Computed values

With PBEsol with spin–orbit coupling + Landauer transport, we obtain for the Si impurity in a Σ3 [1-10](112) symmetric tilt boundary of FCC Ir (occupying Ir lattice sites, 1.38 solutes per nm²) (remark: the same calculation in r2SCAN missed its lab check on pure metals' clean boundaries; may not be converged) a solute contribution to the specific grain boundary resistance of 0.062 fΩ m², an areal resistance of 0.663 fΩ m², a mean electron reflectivity of 55.8 % and an area-normalised Landauer conductance, G/A of 0.8408 ×10¹⁵ S/m². Calculations on S at the Σ3 (111)[1-10] symmetric tilt grain boundary in bcc Mo (interstitial, 2.91 solute atoms/nm²) with r²SCAN + Landauer transport (remark: this method missed its lab check on pure metals' clean boundaries; may not be converged) yield a solute contribution to the specific grain boundary resistance of 0.194 fΩ m², an areal resistance of 0.980 fΩ m², a mean electron reflectivity of 54.2 % and an area-normalised Landauer conductance, G/A of 0.5533 ×10¹⁵ S/m². Calculations on N_i at the asymmetric 70° GB (10 -6 -4 1)/(8 -6 -2 -9), hcp Ru (site 2 of 130, sorted from most to least stable with an ML potential, 0.99 solute atoms nm⁻²) with r²SCAN + Landauer transport (remark: this method missed its lab check on pure metals' clean boundaries) yield a solute contribution to the specific grain boundary resistance of 0.007 fΩ m², an areal resistance of 0.767 fΩ m², a 1 − T̄ for electrons incident from the (10 -6 -4 1) grain (T̄ = mean transmission probability) of 51.9 %, a 1 − T̄ for electrons incident from the (8 -6 -2 -9) grain (T̄ = mean transmission probability) of 57.6 % and an area-normalised Landauer conductance, G/A of 0.7141 ×10¹⁵ S/m². Calculations on N at the fcc Cu Σ13(320)[001] STGB (interstitial, 1.45 solute atoms/nm²) with PBEsol + Landauer transport (remark: the same calculation in r2SCAN missed its lab check on pure metals' clean boundaries; may not be converged) yield a solute contribution to the specific grain boundary resistance of 0.231 fΩ m², an areal resistance of 0.347 fΩ m², a mean electron reflectivity of 28.8 % and an area-normalised Landauer conductance, G/A of 0.8304 ×10¹⁵ S/m². With PBEsol + Landauer transport, we obtain for substitutional W on Ni sites at the Σ3 (112)[1-10] STGB in CsCl-structured NiAl (GB solute coverage = 1.24 atoms nm⁻²) (remark: the same calculation in r2SCAN missed its lab check on pure metals' clean boundaries; may not be converged) a solute contribution to the specific grain boundary resistance of 0.326 fΩ m², an areal resistance of 0.607 fΩ m², a mean electron reflectivity of 38.9 % and an area-normalised Landauer conductance, G/A of 0.6414 ×10¹⁵ S/m². With LAK + Landauer transport, we obtain for O at the asymmetric 35.4° grain boundary (1 -4 1)/(-11 -4 5) (Σ27) in L12 Al3Sc (lowest arrangement found, 1.88 solute atoms per nm²) (remark: the same calculation in r2SCAN missed its lab check on pure metals' clean boundaries) a solute contribution to the specific grain boundary resistance of 0.33 fΩ m², an areal resistance of 2.12 fΩ m², a 1 − T̄ for electrons incident from the (1 -4 1) grain (T̄ = mean transmission probability) of 55.2 %, a 1 − T̄ for electrons incident from the (-11 -4 5) grain (T̄ = mean transmission probability) of 54.1 % and an area-normalised Landauer conductance, G/A of 0.2582 ×10¹⁵ S/m². Calculations on interstitial H at the (211) twin boundary in θ-CuAl2 (GB solute coverage = 1.36 atoms nm⁻²) with LAK + Landauer transport (remark: the same calculation in r2SCAN missed its lab check on pure metals' clean boundaries; may include another fault beside the boundary; may not be converged) yield a solute contribution to the specific grain boundary resistance of 0.037 fΩ m², an areal resistance of 0.985 fΩ m², a mean electron reflectivity of 47.9 % and an area-normalised Landauer conductance, G/A of 0.4861 ×10¹⁵ S/m². With LAK + Landauer transport, we obtain for a symmetric Σ5 [001] tilt grain boundary on the (310) plane of CsCl-type RuAl containing Zn in place of Al (GB solute coverage = 3.55 atoms nm⁻²) (remark: the same calculation in r2SCAN missed its lab check on pure metals' clean boundaries; may not be converged) a solute contribution to the specific grain boundary resistance of 0.23 fΩ m², an areal resistance of 2.79 fΩ m², a mean electron reflectivity of 78.4 % and an area-normalised Landauer conductance, G/A of 0.2806 ×10¹⁵ S/m². Calculations on C at the asymmetric 82° grain boundary (-1 3 -2)/(-1 0 1) in C54 TiSi2 (lowest arrangement found, 4.97 solute atoms per nm², with a the shortest axis and c the longest) with PBEsol + Landauer transport (remark: the same calculation in r2SCAN missed its lab check on pure metals' clean boundaries) yield a solute contribution to the specific grain boundary resistance of 0.53 fΩ m², an areal resistance of 2.54 fΩ m², a 1 − T̄ for electrons incident from the (-1 3 -2) grain (T̄ = mean transmission probability) of 61.3 %, a 1 − T̄ for electrons incident from the (-1 0 1) grain (T̄ = mean transmission probability) of 62.3 % and an area-normalised Landauer conductance, G/A of 0.2433 ×10¹⁵ S/m². Calculations on the O impurity in a Σ3 [1-10](112) symmetric tilt boundary of FCC Rh (interstitial, 5.65 solute atoms/nm²) with r²SCAN + Landauer transport (remark: this method missed its lab check on pure metals' clean boundaries; the solute changed the boundary's structure; the functionals differ widely on the added resistance; may not be converged) yield a solute contribution to the specific grain boundary resistance of 0.075 fΩ m², an areal resistance of 0.442 fΩ m², a mean electron reflectivity of 50.6 % and an area-normalised Landauer conductance, G/A of 1.145 ×10¹⁵ S/m². With PBEsol + Landauer transport, we obtain for Ta substituting for Si at the Σ11 (113)[1-10] symmetric tilt grain boundary in fluorite CoSi2 (2.13 solute atoms per nm²) (remark: the same calculation in r2SCAN missed its lab check on pure metals' clean boundaries; may not be converged) a solute contribution to the specific grain boundary resistance of 1.24 fΩ m², an areal resistance of 3.11 fΩ m², a mean electron reflectivity of 71.6 % and an area-normalised Landauer conductance, G/A of 0.2303 ×10¹⁵ S/m².